Task: estimate the r²SCAN+rVV10 result for a 5-atom Sb cluster on Si(111), with one H on each top Si atom (unreacted with the surface) (remark: this method missed its lab check; rests on an intact structure that is metastable against reacting with the surface).
Answer: energy of the heaped or upright form less the flat-lying form -0.97 eV

Task: estimate the LAK on r²SCAN geometries result for P63mc ZnO containing 2.6×10²¹ cm⁻³ of Lu_Zn substitutional defects (6.25% of Zn sites) (without spin-orbit coupling, periodic arrangement of neutral dopant atoms, undoped bulk r2SCAN cell dimensions) (remark: not checked against measurements).
Answer: number of conduction-band electrons per donor 1

Q: What does scalar-relativistic ωB97M-V give for a free pair of neutral chlorine and cesium atoms (ΔE = E$_{pair}$ − ΣE_atom, lowest electronic state identified) (remark: not checked against measurements)?
A: The interaction potential at an internuclear distance of 1.2 Å is 86.18 eV, the interaction potential at an internuclear distance of 1.3 Å is 58.76 eV, the interaction potential at an internuclear distance of 1.4 Å is 39.92 eV, the interaction potential at an internuclear distance of 1.5 Å is 27.28 eV, the interaction potential at an internuclear distance of 1.6 Å is 18.57 eV and the interaction potential at an internuclear distance of 1.8 Å is 7.671 eV.

Task: estimate the r²SCAN+rVV10 result for a wurtzite-phase ZnO(0001) layer between two rhodium (111) contacts held at the same potential (8-cation-layer film, fcc Rh electrodes strained to the film's lattice, monodomain, sharp interfaces) (remark: not checked against measurements).
Answer: through-thickness strain in the middle of the film relative to bulk strained to the same in-plane lattice 0.2 % and bulk ⟨Δz⟩ (mean out-of-plane polar cation–anion offset) 0.63 Å

Task: estimate the rev-vdW-DF2 result for one Ru atom on defect-free freestanding single-layer 1H-TaS$_{2}$ (remark: not checked against measurements).
Answer: cross-layer diffusion barrier from the global-minimum site 2.88 eV

Task: estimate the ωB97M-V/C-PCM//B3LYP-D4 result for the Si–N bond-breaking step in wet etching of silicon nitride by aqueous HF (SiF-NH at one corner of a Si$_{4}$(NH)$_{6}$ cage cluster, H at the others) (3 additional explicit H₂O, etchant at 1 mol L⁻¹, associative reaction path) (remark: this method missed its lab check; the change with temperature is unreliable; ωB97M-V's Si-N barriers are far below those from measured etch rates).
Answer: per-bond log10 TST rate (rate in s⁻¹) for 1 M etchant at T = 80 °C 5.5

Q: What does r²SCAN ΔSCF on r²SCAN+rVV10 geometries give for a Cl atom (bonded to Ga; accepting an H bond from O; one of 2 alike) of intact adsorbed GaCl3 on am-InGaZnO$_{4}$ with a surface OH concentration of 6.9 per nm² (surface coverage 0.86 nm⁻²) (remark: its lab check passed, but had no case like this; one small patch, and a learned potential made the glass; the surface is metastable, as it has a lower form; at best metastable, as a reacted form is lower)?
A: The chlorine 2p3/2 ionisation energy referred to the adsorbate-free surface's vacuum level after calibration against a single measured line is 204.40 eV.

Q: What does ωB97X-D3(BJ) give for the pre-reaction complex of the gas-phase protolysis WOCl$_{4}$ + H$_{2}$O$_{2}$ → WO(OOH)Cl$_{3}$ + HCl (singlet state)?
A: The length of the W–Cl bond that is cleaved in the reaction is 2.33 Å, the Mayer bond order for the tungsten–chlorine bond that undergoes cleavage in the reaction is 0.98, the length of the H–O bond that is cleaved in the reaction is 0.98 Å, the Mayer bond order for the hydrogen–oxygen bond that undergoes cleavage in the reaction is 0.94, the W-O internuclear distance for the bond formed in going from reactants to products is 2.45 Å and the W-O Mayer bond order (bond formed by the reaction) is 0.26.

Q: What does CCSD(T) with measured sublimation enthalpies give for the reaction Ir(EtCp)(cod)(g) + 9/2 H2(g) → Ir(s) + 15/2 C2H4(g) (cod: 1,5-cyclooctadiene)?
A: The heat of reaction at 298 K (ΔH) is 2.61 eV.

Task: estimate the r²SCAN on r²SCAN+rVV10 geometries result for an unsupported 8-cation-layer (101) slab cleaved from ferroelectric o-Hf$_{0.5}$Zr$_{0.5}$O$_{2}$ (Pca21) (polar along c, Hf and Zr ordered in alternate layers, after adsorption of 5 H$_{2}$O on each face of the 37 Å² cell) (remark: not checked against measurements; some molecules are loosely bound and turn easily; sensitive to the arrangement of H).
Answer: difference in vacuum energy level, positively poled face minus negatively poled face -3.73 eV

Task: estimate the PBEsol ΔSCF on r²SCAN+rVV10 geometries result for an F atom (in F4W; bonded to W; one of 2 alike) of reacted WF6 (split into F4W (on Al and Ru) and 2 × F (on Al and Ru)) on clean (110)-oriented RuAl surface (surface coverage 1.00 nm⁻²) (remark: not checked against measurements; other products may be lower).
Answer: BE(F 1s) + Φ(adsorbate-free surface) − BE(F 1s, F bonded to W in WF$_{6}$ gas) -3.81 eV

Q: What does r²SCAN+rVV10 give for one Cl atom on free-standing pristine hexagonal bilayer SiO2 (at its deepest site)?
A: The separation from the middle plane of the host sheet is 0.00 Å, the Bader effective charge of Cl is -0.14 e, the magnetic moment in the PAW sphere of Cl is 0.62 μB, the minimum guest-to-sheet chlorine–oxygen distance r$_{min}$ is 2.96 Å, the minimum guest-to-sheet chlorine–silicon distance r$_{min}$ is 3.42 Å and the maximum displacement of the membrane atoms is 0.08 Å.

Task: estimate the r2SCAN result for Al migration by the vacancy mechanism in HfN (Fm-3m) (on N's site, paired with a vacancy of N) (remark: not checked against measurements; activation energies built on it missed their lab check).
Answer: migration energy for three-dimensional diffusion 2.72 eV and energy of the highest solute–vacancy exchange transition state above the lowest-energy solute–vacancy pair 2.72 eV

Q: What does ωB97X-D3(BJ) give for gaseous SbCl3(PH3)⁺ (doublet, in loosely held pieces, cation of: trichloro(phosphine)antimony) (remark: DFT may falsely share the charge between the ion's pieces)?
A: The Hirshfeld atomic charge of Sb is 0.64 e, the lowest Cl Hirshfeld atomic charge is -0.09 e, the highest Hirshfeld charge on any Cl atom is -0.03 e, the Hirshfeld spin density on Sb is 0.01, the least positive Hirshfeld spin population of any chlorine atom is 0.00 and the highest Hirshfeld spin population among the chlorine atoms is 0.23.

Q: What does CCSD(T)//ωB97X-D3(BJ) give for the gas-phase ion-pair formation e⁻ + SnCp → Sn⁺ + Cp⁻ + e⁻ (remark: not checked against measurements)?
A: The thermodynamic energy threshold E$_{thr}$ at 0 K is 7.70 eV.

Q: What does rev-vdW-DF2 on r²SCAN+rVV10 geometries give for the reaction Si-CH3 + HF → Si-F + CH4 of one molecule with one Si-CH3 bond in OSG (SiCOH) with two methyl groups per three Si atoms (modeled as Si$_{27}$C$_{18}$O$_{45}$H$_{54}$) (one site picked for a low-lying TS, d(Si–C) = 1.83 Å, attacked Si bound to 3 O + 1 C, leaving C to 3 H + 1 Si, ∠Si–C–X = 110°, 111°, 113°) (remark: not checked against measurements; the glass is a bond-switching model)?
A: The E(pre-reaction complex) − E(empty glass) − E(free molecule) is -0.38 eV.